DFT results

[r²SCAN] Sr2AgBi (space group Fm-3m): formation enthalpy = -0.7 eV atom⁻¹